{"formula": "α-cristobalite SiO2(101) with a single-silanol density of 4.9 nm⁻²", "case": "band of the torsion of OH bonded to Si (mixed with the C-O stretch of O bonded to Al and C; Al-O stretch of O bonded to Al and C; the higher in wavenumber of 2 such; one mode per cell) at the reacting site after the step O-SiMe3* + AlMe2(OiPr) → O-AlMe(OiPr)* + SiMe4 (earlier: SiMe3(NMe2) binds at O-H and loses NMe2 as HNMe2), simulation cell of 1.6 nm²", "xc": "rev-vdW-DF2", "remark": "such values missed their lab check in r2SCAN+rVV10; the product may have lower forms", "harmonic normal-mode frequency [1/cm]": 1022}
{"formula": "reaction SiH* → H* + Si* on Si-terminated Mo3Si(110) precovered with 4.4 Cl per nm²", "case": "A = 1.35 nm²", "xc": "RPBE//rev-vdW-DF2", "remark": "the clean surface's value is doubtful", "transition-state destabilization relative to the clean surface, both energies referenced to the gas (positive = less stable) [eV]": 0.04}
{"formula": "chlorinated α-Al2O3(0001), with 5.1 terminal Cl and 5.1 bridging OH per nm²", "case": "surface Al atom (bonded to 3 O, and to N of the adsorbate; 2.1 Å below the adsorbate-free surface's top heavy atom; one of 2 alike) beside the adsorbed product of the step O-H* + Hf(NEtMe)4 → O-Hf(NEtMe)3* + HNEtMe, coverage 0.73 per nm²", "xc": "HSE06 ΔSCF on r2SCAN+rVV10 geometries", "remark": "its lab check passed, but had no case like this; its calibration, in a metal, may not carry over; the product may have lower forms", "Al 2p3/2 BE (vs. E_vac of the adsorbate-free surface, one-point calibration to experiment) [eV]": 80.60}
{"formula": "amorphous In-Ga-Zn-O (In:Ga:Zn = 1:3:2)", "case": "Ga atom (neighbours O at 1.82, 1.84, 1.84 and 1.86 Å; nearest metal Ga at 2.94 Å), undefected host, quenched structure no. 8", "xc": "LAK ΔSCF on r2SCAN geometries", "remark": "not checked against measurements; a learned potential made the glass", "Ga 2p core-level binding energy shift relative to the Ga average in the defect-free film [eV]": -0.29}
{"formula": "rhombohedral perovskite LaAlO3", "case": "vanadium at the Al position, spin-polarized, total moment 1 μB at charge state +1 and 2 μB at charge state 0", "xc": "HSE06", "remark": "such energies were too low in their lab check", "vertical PL energy, conduction band electron captured by the defect at q = +1 [eV]": 1.71, "optical ionization energy (vertical) for electron detrapping from charge 0 [eV]": 3.77, "vertical optical emission energy, defect to valence band, charge 0 before capture [eV]": 1.69, "E_opt (vertical), hole photoionization to the valence band from charge +1 [eV]": 3.75}
{"formula": "the reaction Co(CH2CHCH2)(CO)3* → Co(CH2CHCH)(CO)3* + H* on Si-terminated CoSi2(111) precovered with 8.1 H per nm²", "case": "1.49 nm² cell", "xc": "rev-vdW-DF2", "remark": "the layer has a lower arrangement that the search missed; the barrier may be far too high, as the path may not begin at the reactant's lowest pose", "length of the breaking C-H bond in the transition state [angstrom]": 1.57, "ν_imag of the transition state (magnitude, slab frozen) [1/cm]": 777, "net Bader charge of the adsorbate at the transition state [e]": -1.15, "zero-point energy contribution to the forward activation barrier [eV]": -0.13}
{"formula": "diamond (C)", "case": "NV center (N_C–V_C), charge -1, C3v symmetry, atom: the defect's N, with 3 C as neighbours", "xc": "r²SCAN", "ω_E (stiffest axis, all other atoms clamped) [1/cm]": 936, "ν̃_E (intermediate-stiffness axis, all other atoms fixed) [1/cm]": 932, "ν̃_E (softest axis, all other atoms fixed) [1/cm]": 678}
{"formula": "Rh", "sg": "Fm-3m", "case": "Os diffusion via vacancies, substituting for Rh, as a complex with a vacant Rh site", "xc": "optB86b-vdW on r2SCAN geometries", "remark": "the same calculation in r2SCAN missed its lab check on differences between solutes", "diffusion activation energy at the equilibrium vacancy concentration [eV]": 4.59, "E_a for diffusion at constant c_v [eV]": 2.55}
{"formula": "aqueous OH⁻ etching of the Si–Si bond in SiF3-SiH2BH3⁻, a cluster model of B-doped Si", "case": "explicit solvation by 3 further H2O, 1 mol dm⁻³ etchant, by an associative mechanism", "xc": "PBE0-D3(BJ)/SMD//B3LYP-D4", "remark": "this method missed its lab check; continuum solvation is poor at so high a charge", "Gibbs free energy of activation ΔG‡ at 25 °C for the greatest climb from the reactants or any previously reached minimum [kJ/mol]": 118.2, "log10 of the pseudo-first-order Eyring rate constant per bond in s⁻¹ at 25 °C and 1 mol/L etchant": -7.9}
{"formula": "SiH3N(CH3)2 adsorbed on Si-terminated tetragonal MoSi2(112) precovered with 8.1 CO per nm²", "case": "A = 1.24 nm²", "xc": "RPBE//rev-vdW-DF2", "remark": "the same calculation in rev-vdW-DF2 missed its lab check on clean surfaces; the surface itself rearranges; the layer rearranges into a lower form than its reference; the layer has a lower arrangement that the search missed; may include a further rebuilding of the surface; it binds differently on the clean surface", "coverage-induced change in adsorption energy from the clean surface (positive if weaker) [eV]": 0.47}
{"formula": "monoclinic HfO2", "sg": "P21/c", "case": "Lu at the Hf position next to Cu in an interstitial position (Lu_Hf–Cu_i), ground-state structure at each charge state q", "xc": "r²SCAN", "remark": "not checked against measurements", "(+/0) thermodynamic transition level above the valence band edge [eV]": 1.96, "pressure coefficient of the (+1/0) transition level relative to the valence band maximum [meV/GPa]": -4, "pressure dependence of the (+1/0) level depth below E_C, d(E_C − E_T)/dP [meV/GPa]": 9}
{"formula": "the reaction CH3CH(CH3)NH2* → CH3CH(CH3)NH* + H* on Al/Cu-terminated θ-CuAl2(101)", "xc": "rev-vdW-DF2", "length of the breaking N-H bond in the transition state [angstrom]": 1.67, "ν_imag of the transition state (magnitude, slab frozen) [1/cm]": 952, "net Bader charge of the adsorbate at the transition state [e]": -0.71, "zero-point energy contribution to the forward activation barrier [eV]": -0.25}
{"formula": "HfZrO4", "sg": "Pc", "case": "Sr at the Hf position next to the O vacancy (Sr_Hf–V_O), polar orthorhombic phase, Hf and Zr in alternate (001) planes, charge +1, spin 1/2, on the O site with 2 Hf and 1 Zr at a mean 2.11 Å, about C1 symmetry, nucleus: Zr with 7 O at 2.06 to 2.29 Å, 2.09 Å from the atom with the most spin", "xc": "DD-PBE0 on HSE06 geometries", "remark": "this charge is never the stable one; the isotropic part is numerically unsure by about 3 MHz; the isotropic part lacks core polarization", "⁹¹Zr isotropic hyperfine coupling constant [MHz]": 12.1}
{"formula": "InP (F-43m) with Zr on 3.12% of the In sites (6.1×10²⁰ cm⁻³)", "case": "periodic array of neutral dopants, at the undoped r2SCAN+rVV10 lattice, site symmetry -42m, no spin-orbit coupling", "xc": "LAK on r2SCAN geometries", "remark": "not checked against measurements; another form is close in energy, and other methods may prefer it", "Zr contribution to the conduction band minimum [%]": 0.2, "CBM spin splitting (minority − majority) [eV]": 0.006}
{"formula": "amorphous Si3N4 with 4.3 NH2 and 4.3 NH per nm²", "case": "reaction N-H* + SiH3(NiPr2) → N-SiH3* + HNiPr2 (first ligand exchange), simulation cell of area 1.16 nm²", "xc": "HSE06-D3(BJ)//r2SCAN+rVV10", "remark": "not checked against measurements; its edge-sharing tetrahedra may be unusually reactive; one patch of a glass that a learned potential made", "E(separated products) − E(separated reactants) [eV]": -0.61, "ΔE (separated reactants → adsorbed products, before desorption) [eV]": -1.09, "E_des of the gas-phase product [eV]": 0.48}
{"formula": "wet-etch step in which H3PO4 in water breaks the Ga-P bond of the GaP cluster model Ga(OH)2(H2O)-PH2", "case": "3 extra explicit H2O, [etchant] = 1 M, incoming ligand coordinates to the metal first", "xc": "B3LYP-D4/C-PCM", "remark": "this method missed its lab check; the metal has fewer neighbors than in many solids, so may react far more easily than its film; the metal may hold too few waters; ωB97M-V's barriers on metals are below measured ones", "free energy rise between the two structures that determine the ωB97M-V barrier (25 °C) [kJ/mol]": 67.5}
{"formula": "Mo", "sg": "Im-3m", "case": "pair of carbon and oxygen interstitials, 108 atoms in the defect-free supercell", "xc": "r²SCAN", "distance between the carbon and oxygen atoms in the most energetically favorable arrangement found [angstrom]": 2.90}
{"formula": "InGaZnO4 in a low-density amorphous state at 5.24 g/cm³", "case": "O atom (bonded to 2 In and 1 Zn; 2.62 Å from the defect) at interstitial H (charge -1; as a hydroxyl; nearest metals Zn at 2.5 Å, Zn at 2.6 Å, In at 2.8 Å, Ga at 2.9 Å and Zn at 3.1 Å)", "xc": "r²SCAN", "remark": "not checked against measurements; a learned potential made the glass; the structure isn't a minimum in HSE06; metals trap two of the electrons, and in HSE06 such forms are almost never as stable as charge +1; without the cell's charged background, about 0.2 eV higher per unit of positive charge; with the core hole its sign may differ", "O 1s binding energy shift without final-state effects, relative to the O average in the defect-free film [eV]": -0.36, "initial-state oxygen 1s core-electron binding energy minus that of the same atom without the defect [eV]": 0.08}
{"formula": "P on Si's site with added H near the interface of SiO2 on Si0.75Ge0.25(001) strained to Si", "case": "3.5 Å into the Si0.75Ge0.25 from interface 1", "xc": "r²SCAN", "remark": "one site in one model; one charge is only metastable; the passivant doesn't stay bonded at the defect; the same calculation in HSE06 missed its lab check", "E_t − E_v (+2/0), Si0.75Ge0.25 [eV]": -0.11, "E_t − E_v (+1/0), Si0.75Ge0.25 [eV]": -0.21}
{"formula": "CH3NH2* fragmentation step giving CH3* + NH2* on a Ti5Si3(0001) slab with an Si/Ti mixed termination", "xc": "rev-vdW-DF2", "remark": "this method missed its lab check; the program warned about an electronic state", "activation energy from the adsorbed reactant [eV]": 1.19, "E_a,app (from the gas-phase reactant) [eV]": -0.23}
{"formula": "free-standing α-PbO2-type (Pbcn) GeO2(001) slab with 6 cation layers", "case": "indexed with a = 4.3 Å, b = 5.3 Å, c = 4.8 Å, (2×1) slab, each surface with 2 adsorbed HF per 46 Å²", "xc": "LDA on r2SCAN+rVV10 geometries", "remark": "not checked against measurements; sensitive to the arrangement of H", "absolute value of the vacuum-level discontinuity across the film [eV]": 0.00}
{"formula": "C occupying a subsurface interstitial site under ferromagnetic Co(0001)", "case": "2.1 C atoms/nm², lowest-energy site 2.15–4.3 Å below the surface", "xc": "rev-vdW-DF2", "maximum displacement of the host atoms [angstrom]": 0.13, "deformation energy E_def of the host lattice [eV]": 0.42}
{"formula": "(Na, Ta) co-substituted perovskite SrTiO3 (2 Na on Sr sites and 2 Ta on Ti sites per 8 formula units)", "case": "one special quasirandom structure, relaxed to σ = 0, space group Cm, pseudocubic a ≤ b ≤ c, single-domain, T = 0 K, constant strain", "xc": "PBEsol", "remark": "the same calculation in r2SCAN+rVV10 missed its lab check; a very soft mode makes the permittivity uncertain along one axis; the cell is polar, so this may be a frozen ferroelectric's response; omits the quantum motion that keeps real SrTiO3 non-polar", "isotropic average of the static dielectric tensor": 106, "total (electronic + ionic) dielectric constant along a": 75.9, "ε_b(0)": 121, "ε_c(0)": 121}
{"formula": "reaction AlH2(MeCp)* → AlH(MeCp)* + H* on Al-terminated D023-ZrAl3(110)", "xc": "optB88-vdW//rev-vdW-DF2", "remark": "the same calculation in rev-vdW-DF2 missed its lab check", "activation energy from the adsorbed reactant [eV]": 0.43, "E_a,app (from the gas-phase reactant) [eV]": -2.13}